Computed values

Crystal & Space group & System & Method & Remark & Result \\
\hline
monoclinic ZrO$_{2}$ & - & $\mathrm{Se_{O}}$, +3 charge state, spin-1/2, at the O site with 3 Zr neighbors at an average distance of 2.09 Å, near-C1 symmetry & DD-PBE0 on HSE06 geometries & this charge is never the stable one & total net spin on oxygen atoms 0.46 electrons; total net spin on selenium atoms 0.47 electrons; total net spin on zirconium atoms 0.07 electrons \\
cubic Y$_{2}$O$_{3}$ & Ia$\bar{3}$ & $\mathrm{Sn_{Y}}$, -2 charge state, spin-1/2, at the Y site with 6 O neighbors at an average distance of 2.28 Å, near-C3 symmetry & DD-PBE0 on HSE06 geometries & this charge is never the stable one & total net spin on oxygen atoms 0.37 electrons; total net spin on tin atoms 0.43 electrons; total net spin on yttrium atoms 0.20 electrons \\
cassiterite (SnO$_{2}$) & - & $\mathrm{Zn_{Sn}}$-$\mathrm{Zn_{Sn}}$ pair, -3 charge state, S = 1/2, symmetry close to Cs & PBEsol on HSE06 geometries & a mean over unlike nuclei or directions; another electronic state than HSE06's & total net spin on oxygen atoms 0.93 electrons; total net spin on tin atoms -0.01 electrons; total net spin on zinc atoms 0.08 electrons \\